Calculated properties

LaPdCuSn2 (P21/m) by hybrid DFT (HSE06) (remark: doubtful: it includes the strain energy of another functional's geometry) => formation enthalpy -0.78 eV/atom
Ga3Al3P5Sb (P3m1), neutral Al-on-Ga antisite (site 2 of 3), 36-atom cell, from the pure elements by optB88-vdW (remark: doubtful: it includes the strain energy of another functional's geometry) => energy of formation -0.27 eV
AgNiO2, (001) film, about 7 Å thick (on the ordered crystal's own axes), with Au for the outermost Ag by DFT (r2SCAN) => DOS near EF (about ±0.2 eV) 0.213 states/eV per atom, spin polarization around the Fermi energy 40.53 %, max. atomic spin moment ms 0.988 Bohr magnetons
Cr2MnO8 (P-3), ultrathin sheet, 1L nanosheet by DFT (LDA) => computed Eg 1.24 eV
Ba2CoO8Sr2Ti (Amm2) by PET-OMat-S (machine-learned potential) => transverse sound velocity vt of the polycrystalline aggregate 3.200 km s⁻¹, Debye characteristic temperature from elastic data 435.1 K
SrLa5Au6 (Cmmm), (010) surface, 7.9 Å film by r2SCAN+SOC (remark: doubtful: it includes the strain energy of another functional's geometry) => specific surface energy 0.84 J m⁻²
Al2Ga4P3Sb3 (Pm), neutral gallium on the antimony site (Ga_{Sb}) (next to 1 Al and 3 Ga), 24-atom host supercell, chemical potentials taken from the elemental phases by hybrid DFT (HSE06) (remark: doubtful: it includes the strain energy of another functional's geometry) => energy of formation 1.42 eV
stannite CdCu2SnTe4, cadmium-site titanium (Ti_{Cd}), site fraction 1/4 by DFT-PBEsol (remark: doubtful) => net magnetic moment of the simulation cell (spin only) 0.445 Bohr magnetons, max. atomic spin moment ms 0.353 Bohr magnetons
CrMo (Fd-3m), (311) surface, slab thickness = 7.2 Å by WC (remark: doubtful: it includes the strain energy of another functional's geometry) => specific surface energy 3.74 J m⁻²
Al6CoIrNi4 (I4mm), neutral nickel on the aluminum site (Ni_{Al}) (next to 6 Al, 2 Co, 2 Ir and 4 Ni), calculated in a cell of 24 atoms by r2SCAN+rVV10 => DOS near EF (about ±0.4 eV) 0.571 states/eV per atom
CrRh7 (Fm-3m), neutral rhodium on the chromium site (Rh_{Cr}), calculated in a cell of 32 atoms by DFT-PBEsol => average displacement of first-nearest-neighbor atoms away from the defect site 0.021 Å, largest atomic shift in the host crystal 0.021 Å
monoclinic AlNbO4 (C2/m), Sn substituting for Nb, 16.7% Sn by PBE0@PBE => computed maximum bandgap in the neighbourhood of the Fermi energy 3.449 eV, computed gap between the highest occupied and lowest unoccupied levels 2.795 eV, net magnetic moment of the simulation cell (spin only) 1 Bohr magnetons, max. atomic spin moment ms 0.415 Bohr magnetons
ordered BaPbHf1.5Zr0.5O6 (P-4m2) by DFT-PBEsol => electron effective mass m* 0.36 m₀
InAl2BP4 (Pm) by DFT (r2SCAN) => unit-cell edge length a 6.592 Å, b-axis lattice constant 3.766 Å, cell length c 6.657 Å
PbPdYb (P-62m), (10-10) surface, slab thickness = 13.5 Å by BEEF-vdW (remark: doubtful) => DOS near EF (about ±0.2 eV) 0.517 states/eV per atom
In3AlN3P (P3m1), (11-20) surface, 5.3 Å film by hybrid DFT (HSE06) => CBM depth below vacuum 4.18 eV